- Ca2PuZrN4 [P2/m]: r2SCAN effective mass of holes at 5° to the a-axis 0.62 m_0, hole effective mass along the b axis 1.4 m_0, hole effective mass at 5° from the normal to the ab plane 3.4 m_0
- K$_4$U$_3$TiN$_8$ [No. 5]: r2SCAN hole effective mass at 24° from the normal to the ab plane 21 m_0
- C$_{12}$H$_9$Cl$_4$N$_2$O$_2$ [No. 2]: r2SCAN+rVV10 effective mass of holes in a direction inclined at 12° to [10−1] 31 m_0, hole effective mass m$_h$* at 11° from [010] 45 m_0
- PrMoO4Br [P-1]: r2SCAN effective mass of holes in the a direction 0.64 m_0